At the DFT (r2SCAN) level, Cs2SiH6 [Fm-3m] shows a VRH Poisson's ratio of 0.292, a longitudinal sound velocity v_l (polycrystalline) of 3.038 km s⁻¹, a shear sound speed (polycrystalline) of 1.647 km s⁻¹ and an elastic Debye temperature θ_D of 212.0 K.

According to DFT-PBEsol, TaW2 [Fd-3m] has a VRH Poisson's ratio of 0.351, a longitudinal sound velocity v_l (polycrystalline) of 4.699 km s⁻¹, a shear sound speed (polycrystalline) of 2.251 km s⁻¹ and an elastic Debye temperature θ_D of 292.9 K.

At the DFT (r2SCAN) level, Ta2MoRe [Fm-3m] (remark: doubtful) shows a VRH Poisson's ratio of 0.305 and a longitudinal sound velocity v_l (polycrystalline) of 5.175 km s⁻¹.

At the DFT (r2SCAN) level, AuPbAs [P213] shows a VRH Poisson's ratio of 0.398, a longitudinal sound velocity v_l (polycrystalline) of 2.903 km s⁻¹, a shear sound speed (polycrystalline) of 1.195 km s⁻¹ and an elastic Debye temperature θ_D of 139.9 K.

According to DFT (r2SCAN), YGaF6 [Fm-3m] has a VRH Poisson's ratio of 0.319, a longitudinal sound velocity v_l (polycrystalline) of 6.741 km s⁻¹, a shear sound speed (polycrystalline) of 3.478 km s⁻¹ and an elastic Debye temperature θ_D of 453.2 K.

According to DFT (r2SCAN), YGaBr6 [Fm-3m] has a VRH Poisson's ratio of 0.287, a longitudinal sound velocity v_l (polycrystalline) of 4.062 km s⁻¹, a shear sound speed (polycrystalline) of 2.220 km s⁻¹ and an elastic Debye temperature θ_D of 220.3 K.

According to DFT (r2SCAN), LiNbRhIn [F-43m] (lattice fixed to that of LiNbRhAl) has a VRH Poisson's ratio of 0.316, a longitudinal sound velocity v_l (polycrystalline) of 6.125 km s⁻¹, a shear sound speed (polycrystalline) of 3.176 km s⁻¹ and an elastic Debye temperature θ_D of 435.6 K.

According to DFT (r2SCAN), TiB12 [Fm-3m] (lattice fixed to that of HfB12) has a VRH Poisson's ratio of 0.168, a longitudinal sound velocity v_l (polycrystalline) of 12.66 km s⁻¹, a shear sound speed (polycrystalline) of 7.996 km s⁻¹ and an elastic Debye temperature θ_D of 1327 K.

According to N12, Y3SiN [Pm-3m] has a VRH Poisson's ratio of 0.226, a longitudinal sound velocity v_l (polycrystalline) of 6.335 km s⁻¹, a shear sound speed (polycrystalline) of 3.768 km s⁻¹ and an elastic Debye temperature θ_D of 460.4 K.

According to DFT (r2SCAN), LiVOsSn [F-43m] (lattice fixed to that of LiNbOsSn) has a VRH Poisson's ratio of 0.371, a longitudinal sound velocity v_l (polycrystalline) of 4.211 km s⁻¹, a shear sound speed (polycrystalline) of 1.906 km s⁻¹ and an elastic Debye temperature θ_D of 254.8 K.

At the DFT-PBEsol level, ordered Hf3Ge0.5Si0.5 [Pm-3] shows a VRH Poisson's ratio of 0.313, a longitudinal sound velocity v_l (polycrystalline) of 3.929 km s⁻¹, a shear sound speed (polycrystalline) of 2.049 km s⁻¹ and an elastic Debye temperature θ_D of 255.3 K.

According to WC, Sr2AuSb [Fm-3m] has a VRH Poisson's ratio of 0.253, a longitudinal sound velocity v_l (polycrystalline) of 3.334 km s⁻¹, a shear sound speed (polycrystalline) of 1.917 km s⁻¹ and an elastic Debye temperature θ_D of 205.4 K.

At the AM05 level, CaLu2O4 [Fd-3m] shows a VRH Poisson's ratio of 0.323, a longitudinal sound velocity v_l (polycrystalline) of 5.101 km s⁻¹, a shear sound speed (polycrystalline) of 2.611 km s⁻¹ and an elastic Debye temperature θ_D of 353.7 K.

According to rVV10, V5MnFe4 [P4/mmm] has a VRH Poisson's ratio of 0.342, a longitudinal sound velocity v_l (polycrystalline) of 6.561 km s⁻¹, a shear sound speed (polycrystalline) of 3.212 km s⁻¹ and an elastic Debye temperature θ_D of 468.6 K.

According to N12, KB6 [Pm-3m] has a VRH Poisson's ratio of 0.175, a longitudinal sound velocity v_l (polycrystalline) of 10.78 km s⁻¹, a shear sound speed (polycrystalline) of 6.765 km s⁻¹ and an elastic Debye temperature θ_D of 1011 K.

According to AM05, TiPtPb [F-43m] has a VRH Poisson's ratio of 0.347, a longitudinal sound velocity v_l (polycrystalline) of 4.077 km s⁻¹, a shear sound speed (polycrystalline) of 1.972 km s⁻¹ and an elastic Debye temperature θ_D of 240.6 K.

At the DFT-PBEsol level, Rb2CuRhF6 [Fm-3m] shows a VRH Poisson's ratio of 0.357, a longitudinal sound velocity v_l (polycrystalline) of 4.511 km s⁻¹, a shear sound speed (polycrystalline) of 2.127 km s⁻¹ and an elastic Debye temperature θ_D of 294.6 K.

According to DFT (LDA), Cu7Ag [Fm-3m] has a VRH Poisson's ratio of 0.337, a longitudinal sound velocity v_l (polycrystalline) of 5.334 km s⁻¹, a shear sound speed (polycrystalline) of 2.647 km s⁻¹ and an elastic Debye temperature θ_D of 390.5 K.

At the DFT (LDA) level, cubic Laves phase HfW2 shows a VRH Poisson's ratio of 0.332, a longitudinal sound velocity v_l (polycrystalline) of 4.653 km s⁻¹, a shear sound speed (polycrystalline) of 2.331 km s⁻¹ and an elastic Debye temperature θ_D of 299.9 K.

At the DFT (LDA) level, Ba4Pt [Pm-3m] shows a VRH Poisson's ratio of 0.344, a longitudinal sound velocity v_l (polycrystalline) of 2.777 km s⁻¹, a shear sound speed (polycrystalline) of 1.355 km s⁻¹ and an elastic Debye temperature θ_D of 127.8 K.

At the DFT-PBEsol level, Cd3PbS4 [Pm-3m] shows a VRH Poisson's ratio of 0.307, a longitudinal sound velocity v_l (polycrystalline) of 4.237 km s⁻¹, a shear sound speed (polycrystalline) of 2.236 km s⁻¹ and an elastic Debye temperature θ_D of 268.9 K.

According to DFT-PBEsol, Nb3Pd [Pm-3n] has a VRH Poisson's ratio of 0.333, a longitudinal sound velocity v_l (polycrystalline) of 5.662 km s⁻¹, a shear sound speed (polycrystalline) of 2.835 km s⁻¹ and an elastic Debye temperature θ_D of 368.8 K.

At the hybrid DFT (HSE06) level, HfSb [P213] shows a VRH Poisson's ratio of 0.270, a longitudinal sound velocity v_l (polycrystalline) of 4.276 km s⁻¹, a shear sound speed (polycrystalline) of 2.402 km s⁻¹ and an elastic Debye temperature θ_D of 284.1 K.

At the DFT-PBEsol level, Pt7Sn [Fm-3m] shows a VRH Poisson's ratio of 0.392, a longitudinal sound velocity v_l (polycrystalline) of 4.129 km s⁻¹, a shear sound speed (polycrystalline) of 1.743 km s⁻¹ and an elastic Debye temperature θ_D of 235.1 K.

According to DFT-PBEsol, cubic Co3Se4 has a VRH Poisson's ratio of 0.357, a longitudinal sound velocity v_l (polycrystalline) of 5.042 km s⁻¹, a shear sound speed (polycrystalline) of 2.379 km s⁻¹ and an elastic Debye temperature θ_D of 315.1 K.

According to DFT-PBEsol, Ba6ZrO8 [Fm-3m] has a VRH Poisson's ratio of 0.280, a longitudinal sound velocity v_l (polycrystalline) of 4.918 km s⁻¹, a shear sound speed (polycrystalline) of 2.719 km s⁻¹ and an elastic Debye temperature θ_D of 330.9 K.

According to DFT (LDA), Ir3CuN [Pm-3m] has a VRH Poisson's ratio of 0.361, a longitudinal sound velocity v_l (polycrystalline) of 5.017 km s⁻¹, a shear sound speed (polycrystalline) of 2.339 km s⁻¹ and an elastic Debye temperature θ_D of 337.5 K.

At the DFT (r2SCAN) level, Y3HfO [Pm-3m] shows a VRH Poisson's ratio of 0.326.

At the DFT (r2SCAN) level, cubic K2SnCl6 shows a VRH Poisson's ratio of 0.279, a longitudinal sound velocity v_l (polycrystalline) of 3.225 km s⁻¹, a shear sound speed (polycrystalline) of 1.787 km s⁻¹ and an elastic Debye temperature θ_D of 195.8 K.

According to DFT-PBEsol, rock-salt ScP has a VRH Poisson's ratio of 0.239, a longitudinal sound velocity v_l (polycrystalline) of 7.433 km s⁻¹, a shear sound speed (polycrystalline) of 4.350 km s⁻¹ and an elastic Debye temperature θ_D of 546.7 K.

According to DFT-PBEsol, AlYZn2 [Fm-3m] has a VRH Poisson's ratio of 0.359, a longitudinal sound velocity v_l (polycrystalline) of 4.429 km s⁻¹, a shear sound speed (polycrystalline) of 2.074 km s⁻¹ and an elastic Debye temperature θ_D of 266.5 K.

At the DFT-PBEsol level, C [Fd-3m] shows a VRH Poisson's ratio of 0.080, an empirically predicted hardness H_V of 79.43 GPa, a longitudinal sound velocity v_l (polycrystalline) of 18.02 km s⁻¹, a shear sound speed (polycrystalline) of 12.18 km s⁻¹ and an elastic Debye temperature θ_D of 2225 K. As measured, it has a Poisson's ratio of 0.07 (diamond, indenter), a Knoop hardness of 7000 kgf/mm², or 68.65 GPa (diamond, 298 K), a longitudinal speed of sound of 18000 m/s (diamond, average value), a transverse speed of sound of 12.8 km/s (diamond) and a Debye temperature of 2230 K (diamond, limit as T approaches 0 K).